First-principles data

We ran r2SCAN meta-GGA on LiPdAlF6 (P-31c) and found that its modulus of the aluminum nuclear quadrupole coupling e²Qq/h is 0.718 MHz, its highest-frequency Al NQR line is 0.215 MHz, its V_zz at the F nucleus is 9.17 ×10²¹ V/m² and its asymmetry parameter of the electric field gradient at F is 0.62.

We ran r2SCAN meta-GGA on Ni14RuGa (Amm2) and found that its modulus of the gallium nuclear quadrupole coupling e²Qq/h is 20.8 MHz and its highest-frequency Ga NQR line is 10.4 MHz.

When SrIrGa2 (R-3m, rhombohedral) is calculated with r2SCAN meta-GGA, the modulus of the gallium nuclear quadrupole coupling e²Qq/h is 53.8 MHz and the highest-frequency Ga NQR line is 26.9 MHz.

When AlCrCl6 (C2, monoclinic) is calculated with r²SCAN+U+rVV10, the modulus of the chromium nuclear quadrupole coupling e²Qq/h is 0.893 MHz and the highest-frequency Cr NQR line is 0.447 MHz.

We ran r2SCAN meta-GGA on Sr2ZnCoO2S2 (P3m1) and found that its modulus of the cobalt nuclear quadrupole coupling e²Qq/h is 28.8 MHz and its highest-frequency Co NQR line is 6.11 MHz.

When Ca2HfSnO6 (P21/c) is calculated with r2SCAN meta-GGA, the modulus of the hafnium nuclear quadrupole coupling e²Qq/h is 370 MHz, the highest-frequency Hf NQR line is 75.6 MHz, the V_zz at the Sn nucleus is 1.74 ×10²¹ V/m² and the asymmetry parameter of the electric field gradient at Sn is 0.80.

We ran r2SCAN meta-GGA on CsLiGd2O4 (Cmcm, orthorhombic) and found that its modulus of the lithium nuclear quadrupole coupling e²Qq/h is 0.195 MHz, its highest-frequency Li NQR line is 0.099 MHz, its V_zz at the Gd nucleus is 8.22 ×10²¹ V/m², its asymmetry parameter of the electric field gradient at Gd is 0.50, its modulus of the gadolinium nuclear quadrupole coupling e²Qq/h is 253 MHz and its highest-frequency Gd NQR line is 131 MHz.

When RbSrNbO4 (P21/m, monoclinic) is calculated with r2SCAN meta-GGA, the modulus of the strontium nuclear quadrupole coupling e²Qq/h is 20.2 MHz, the highest-frequency Sr NQR line is 3.19 MHz, the V_zz at the Nb nucleus is -10.6 ×10²¹ V/m², the asymmetry parameter of the electric field gradient at Nb is 0.07, the modulus of the niobium nuclear quadrupole coupling e²Qq/h is 81.8 MHz and the highest-frequency Nb NQR line is 13.6 MHz.

We ran r2SCAN meta-GGA on Mg2CoRuSb2 (Ibam, orthorhombic) and found that its modulus of the cobalt nuclear quadrupole coupling e²Qq/h is 30.2 MHz, its highest-frequency Co NQR line is 6.47 MHz, its V_zz at the Ru nucleus is 1.64 ×10²¹ V/m², its asymmetry parameter of the electric field gradient at Ru is 0.68, its modulus of the ruthenium nuclear quadrupole coupling e²Qq/h is 18.2 MHz and its highest-frequency Ru NQR line is 5.09 MHz.

When low-temperature chromium triiodide is calculated with r²SCAN+U+rVV10, the modulus of the iodine nuclear quadrupole coupling e²Qq/h is 700 MHz and the highest-frequency I NQR line is 207 MHz.

We ran r2SCAN meta-GGA on LaMn2Ge2 (I4/mmm, tetragonal) and found that its modulus of the manganese nuclear quadrupole coupling e²Qq/h is 2.04 MHz, its highest-frequency Mn NQR line is 0.589 MHz, its V_zz at the Ge nucleus is 11.5 ×10²¹ V/m², its asymmetry parameter of the electric field gradient at Ge is 0.00, its modulus of the germanium nuclear quadrupole coupling e²Qq/h is 54.5 MHz and its highest-frequency Ge NQR line is 9.09 MHz.

When BaV2O6 (C2/m) is calculated with r2SCAN meta-GGA, the modulus of the vanadium nuclear quadrupole coupling e²Qq/h is 6.70 MHz and the highest-frequency V NQR line is 1.43 MHz.

We ran r2SCAN meta-GGA on Li3Ca2NbO6 (C2/m) and found that its modulus of the niobium nuclear quadrupole coupling e²Qq/h is 14.6 MHz and its highest-frequency Nb NQR line is 2.36 MHz.

We ran r2SCAN meta-GGA on BaPdPt2Si2 (P-3m1, trigonal) and found that its modulus of the palladium nuclear quadrupole coupling e²Qq/h is 28.3 MHz, its highest-frequency Pd NQR line is 8.48 MHz, its V_zz at the Si nucleus is 3.04 ×10²¹ V/m² and its asymmetry parameter of the electric field gradient at Si is 0.00.

We ran r2SCAN meta-GGA on K2CrHf2S6 (C2/m, monoclinic) and found that its modulus of the chromium nuclear quadrupole coupling e²Qq/h is 25.7 MHz, its highest-frequency Cr NQR line is 13.0 MHz, its V_zz at the Hf nucleus is -6.05 ×10²¹ V/m², its asymmetry parameter of the electric field gradient at Hf is 0.19, its modulus of the hafnium nuclear quadrupole coupling e²Qq/h is 493 MHz and its highest-frequency Hf NQR line is 105 MHz.

We ran r²SCAN+U on CoAs2Te2O10 (P-1, triclinic) and found that its modulus of the arsenic nuclear quadrupole coupling e²Qq/h is 38.7 MHz, its highest-frequency As NQR line is 20.1 MHz, its V_zz at the Te nucleus is -48.3 ×10²¹ V/m² and its asymmetry parameter of the electric field gradient at Te is 0.31.

When SrCu2P4 (Fddd, orthorhombic) is calculated with r2SCAN meta-GGA, the modulus of the copper nuclear quadrupole coupling e²Qq/h is 8.78 MHz, the highest-frequency Cu NQR line is 4.85 MHz, the V_zz at the P nucleus is -10.2 ×10²¹ V/m² and the asymmetry parameter of the electric field gradient at P is 0.74.

We ran r²SCAN+rVV10 on Na2Li2TiSe4 (I-42m) and found that its modulus of the lithium nuclear quadrupole coupling e²Qq/h is 0.054 MHz, its highest-frequency Li NQR line is 0.028 MHz, its V_zz at the Ti nucleus is 0.83 ×10²¹ V/m², its asymmetry parameter of the electric field gradient at Ti is 0.00, its modulus of the titanium nuclear quadrupole coupling e²Qq/h is 4.98 MHz and its highest-frequency Ti NQR line is 1.07 MHz.

When Ti2NiPd9 (P4/mmm, tetragonal) is calculated with r2SCAN meta-GGA, the modulus of the nickel nuclear quadrupole coupling e²Qq/h is 9.26 MHz and the highest-frequency Ni NQR line is 5.07 MHz.

We ran r²SCAN+U+rVV10 on Cs6ZnCoO5 (Cm, monoclinic) and found that its modulus of the cobalt nuclear quadrupole coupling e²Qq/h is 50.4 MHz and its highest-frequency Co NQR line is 10.1 MHz.

We ran r2SCAN meta-GGA on Zr3Cu2Zn (Cmmm, orthorhombic) and found that its modulus of the zinc nuclear quadrupole coupling e²Qq/h is 0.517 MHz and its highest-frequency Zn NQR line is 0.148 MHz.

When dolomite-type barium titanium borate (R-3, rhombohedral) is calculated with r2SCAN meta-GGA, the modulus of the titanium nuclear quadrupole coupling e²Qq/h is 4.49 MHz, the highest-frequency Ti NQR line is 0.962 MHz, the V_zz at the B nucleus is 2.71 ×10²¹ V/m², the asymmetry parameter of the electric field gradient at B is 0.00, the modulus of the boron nuclear quadrupole coupling e²Qq/h is 2.66 MHz and the highest-frequency B NQR line is 1.33 MHz.

When CsDy(C2O4)(SO4)·H2O (P21/c) is calculated with r²SCAN+rVV10, the modulus of the sulfur nuclear quadrupole coupling e²Qq/h is 3.80 MHz and the highest-frequency S NQR line is 1.94 MHz.

When YTeS (Immm, orthorhombic) is calculated with r²SCAN+rVV10, the modulus of the sulfur nuclear quadrupole coupling e²Qq/h is 3.48 MHz and the highest-frequency S NQR line is 1.90 MHz.

When C20H20I3N4O2Re (P-1, triclinic) is calculated with r²SCAN+rVV10, the modulus of the oxygen nuclear quadrupole coupling e²Qq/h is 5.02 MHz and the highest-frequency O NQR line is 1.51 MHz.

When SrMoO3 (P4/mmm) is calculated with r²SCAN+U, the modulus of the molybdenum nuclear quadrupole coupling e²Qq/h is 1.29 MHz and the highest-frequency Mo NQR line is 0.386 MHz.

When MnAuAl2 (P4/mmm, tetragonal) is calculated with r2SCAN meta-GGA, the modulus of the aluminum nuclear quadrupole coupling e²Qq/h is 4.07 MHz and the highest-frequency Al NQR line is 1.19 MHz.

When CeCuOS (P4/nmm, tetragonal) is calculated with r2SCAN meta-GGA, the modulus of the oxygen nuclear quadrupole coupling e²Qq/h is 0.554 MHz, the highest-frequency O NQR line is 0.159 MHz, the V_zz at the S nucleus is -1.10 ×10²¹ V/m², the asymmetry parameter of the electric field gradient at S is 0.23, the modulus of the sulfur nuclear quadrupole coupling e²Qq/h is 1.85 MHz and the highest-frequency S NQR line is 0.933 MHz.

We ran r2SCAN meta-GGA on CaLa2Ag3 (P4/mmm, tetragonal) and found that its modulus of the lanthanum nuclear quadrupole coupling e²Qq/h is 19.0 MHz and its highest-frequency La NQR line is 4.07 MHz.

When BaAu2Ga (Pnma, orthorhombic) is calculated with r2SCAN meta-GGA, the modulus of the gallium nuclear quadrupole coupling e²Qq/h is 25.1 MHz and the highest-frequency Ga NQR line is 12.7 MHz.

When MgTiIn2 (P4/mmm, tetragonal) is calculated with r2SCAN meta-GGA, the modulus of the titanium nuclear quadrupole coupling e²Qq/h is 10.1 MHz, the highest-frequency Ti NQR line is 2.17 MHz, the V_zz at the In nucleus is 8.84 ×10²¹ V/m², the asymmetry parameter of the electric field gradient at In is 0.80, the modulus of the indium nuclear quadrupole coupling e²Qq/h is 165 MHz and the highest-frequency In NQR line is 26.0 MHz.

We ran r2SCAN meta-GGA on CaCu2ZnAl (Imm2, orthorhombic) and found that its modulus of the zinc nuclear quadrupole coupling e²Qq/h is 9.61 MHz, its highest-frequency Zn NQR line is 2.73 MHz, its V_zz at the Al nucleus is -0.92 ×10²¹ V/m², its asymmetry parameter of the electric field gradient at Al is 0.46, its modulus of the aluminum nuclear quadrupole coupling e²Qq/h is 3.26 MHz and its highest-frequency Al NQR line is 0.943 MHz.